Computed values

Compound	Symmetry	Case	Method	Remark	Result
amorphous HfO2 with 6.7 OH groups/nm²	-	Hf atom (in Cl3Hf; bonded to 3 Cl, and to 2 O of the surface) of the adsorbed product of the step O-H* + HfCl4 → O-HfCl3* + HCl, adsorbate coverage of 0.84 per nm²	r2SCAN on r2SCAN+rVV10 geometries	one small patch, and a learned potential made the glass; the product may have lower forms	Bader charge of Hf (ground state) 2.45 e; Bader charge of Hf (with the core hole, counting its charge) 2.52 e; adsorbate's gain of Bader electrons with the core hole (which overstates the charge transfer) 0.40
reaction of H3PO4 with Si(OSiH3)2F–OSiH3 (model compound for SiO2) that cleaves the Si–O linkage in aqueous solution	-	3 additional explicit H₂O, etchant at 1 mol L⁻¹, associative reaction path	r2SCAN-D4/SMD//B3LYP-D4	this method missed its lab check; the change with temperature is unreliable	log10 of the Eyring rate per bond in s⁻¹ (80 °C, 1 mol/L of etchant) 2.7; log10 of the Eyring rate per bond in s⁻¹ (160 °C, 1 mol/L of etchant) 2.5
gaseous Mo(PhEt)2⁺	-	doublet, cation of: bis(ethylbenzene)molybdenum	ωB97X-D3(BJ)	-	zero-point energy 8.737 eV
the gas-phase dissociation HfH⁻ → Hf + H⁻	-	-	ωB97M-V//ωB97X-D3(BJ)	not checked against measurements; an atom's spin-orbit lowering may be too small	dissociation energy at 0 K 2.21 eV
ruthenium cluster containing 6 atoms, supported on rhodium(111)	-	most stable three-dimensional or standing geometry	PBEsol	its magnetic state differs between methods	shortest Ru-Ru distance within the cluster 2.34 Å; shortest distance to a surface Rh atom 2.44 Å; net Bader charge on the cluster 0.60 e; net Hirshfeld spin moment on the cluster 0.0 μB; adhesion energy against the free cluster frozen in this shape (positive if bound) 15.34 eV
Ni-Al compound Ni2Al3	P-3m1, trigonal	interstitial magnesium	PBEsol + defect scattering theory	not checked against measurements	residual resistivity in the dilute limit (averaged over directions) 1.92 μΩ cm per at.%
clean W(110)	-	ordered monolayer of the carboxylic acid C9H18O2 (R-COOH → RCOO* + ½ H2, R = octyl), coverage 4.72 molecules nm⁻², 1 per surface cell	rev-vdW-DF2	not checked against measurements	reaction energy per molecule (from the uncoated surface and the gas, negative if favourable) -2.76 eV; reaction energy per area (from the uncoated surface and the gas, negative if favourable) -13.0 eV/nm²; work function of the uncoated surface 5.09 eV
cyclo[C(CHCH)CHCHCHCH](ads) on Ni(111)	-	-	rev-vdW-DF2	-	shortest bond from adsorbate C to surface Ni 1.90 Å; longest C-C bond length within the adsorbate 1.47 Å
GaN(0001) with OH (θ = 0.75) and H2O (θ = 0.25) coadsorbed on separate surface Ga atoms	-	etch step *Ga + *OH + HF(g) + H2O(g) → *Ga-F + H2O(g) + H2O(g) (HF turning OH into H2O, with H2O as the proton's relay), lateral cell area of 1.05 nm²	HSE06-D3(BJ)//r2SCAN+rVV10	not checked against measurements; the polar slab has an unscreened field; the surface is metastable, as it has a lower form	reaction energy (from the separated reactants to the separated products) -0.22 eV; reaction energy (from the separated reactants to the separated products, at the best site found) -0.32 eV; reaction energy (from the separated reactants to the adsorbed products, before desorption) -0.81 eV; desorption energy of both gaseous products 0.59 eV
model SiOCH: methylated a-SiO2, 2.8 Si-CH3 nm⁻², 1.4 OH nm⁻²	-	reaction O-H* + PCl3 → O-PCl2* + HCl, lateral cell area: 1.45 nm²	ωB97M-V//r2SCAN+rVV10	not checked against measurements; one patch of a glass that a learned potential made; the slab may have a lower form	reaction energy (from the separated reactants to the adsorbed products) -0.63 eV; reaction energy (from the separated reactants to the separated products) -0.36 eV; desorption energy of the gaseous product 0.27 eV
a-InGaZnO (In:Ga:Zn = 2:3:1)	-	Ga atom (bonded to 4 O; to 5 O without the defect; 2.25 Å from the defect) at an O vacancy (charge 0; the missing O was bonded to 1 In and 3 Ga; nearest metals In at 1.8 Å, Ga at 2.0 Å, Ga at 2.3 Å, Ga at 2.3 Å and Zn at 3.5 Å)	r2SCAN	such values missed their lab check; a learned potential made the glass	quadrupole coupling C_Q of ⁷¹Ga -14.2 MHz; field-gradient asymmetry η 0.13
RuH2(PF3)4(a) + H(a) → RuH(PF3)4(a) + H2(a) on RuAl(100) (Al-terminated)	-	-	optB88-vdW//rev-vdW-DF2	the same calculation in rev-vdW-DF2 missed its lab check	activation barrier from the separately adsorbed reactants 0.08 eV
amorphous SiO2 on single-layer MoS2	-	mean line of the regular Mo atoms inside the monolayer MoS2 in a stack	PBEsol ΔSCF on HSE06+D3(BJ) geometries	one small model of the interface	core-level Mo 3d5/2 binding energy (from the valence band maximum of monolayer MoS2, calibrated to one measured line) 228.54 eV
Mo	Im-3m, cubic	substrate-free layer, 0.63 nm thick, parallel to the (100) plane, thickness: 4 atomic layers, top-side adsorbate: ordered H at 10.1 atoms/nm², temperature: 300 K, transport direction: [001]	RPBE on rescaled r2SCAN geometries	not checked against measurements; for the clean film: functionals differ widely on its moments	ratio to the clean film's ballistic conductance (along the same crystal direction) 0.821
gas-phase reaction SbMe2(NHMe) → SbMe2 + NHMe	-	-	r2SCAN-D4//PBE0-D3(BJ)	not checked against measurements	bond dissociation enthalpy at 298 K 224.4 kJ/mol
vacuum-separated ZrO2 (100) slab containing 8 cation planes and constructed from the tetragonal structure (space group P42/nmc)	-	hkl in the 3.6 × 3.6 × 5.2 Å cell setting, 1 H2O/37 Å² adsorbed on each face	LDA on r2SCAN+rVV10 geometries	not checked against measurements	energy of the crystal that it was cut from relative to the bulk monoclinic (P21/c) phase 54.7 meV per cation